Compound, Symmetry, Theory, Remark, Formation enthalpy [eV per atom]
Fe2Co, "Cmcm, no. 63", PET-OMat-S (machine-learned potential), -, -0.03
C2H4N4, "Cc, no. 9", DFT (LDA), doubtful: it includes the strain energy of another functional's geometry, -0.15
TiMnCo4, "F-43m, no. 216", DFT-r2SCAN, doubtful: it includes the strain energy of another functional's geometry, -0.21
SrHg3Ga, "I4mm, no. 107", DFT-r2SCAN, -, -0.36
Sc2TiN3, "P-3m1, no. 164", DFT-PBEsol, -, -2.06
Sn2S, "P6_3/mmc, no. 194", DFT-r2SCAN, -, -0.04
PdAuAl2, P-3m1, LAK, -, -0.35
C14H12F4Br2N2, P21/c, DFT (LDA), -, -0.38
VSn2, "I4/mcm, no. 140", SevenNet-l3i5 (machine-learned potential), -, -0.04
Sc5Fe4Pd, "P4/mmm, no. 123", MACE-MPA-0 (machine-learned potential), doubtful: it relaxed to a cell whose proportions differ from the given one's by over 8%, -0.23
Sn4CGe3, "P3m1, no. 156", SevenNet-l3i5 (machine-learned potential), -, 0.37
Pb2Zn2SeTe3, "P3m1, no. 156", DFT (LDA), doubtful: it includes the strain energy of another functional's geometry, -0.14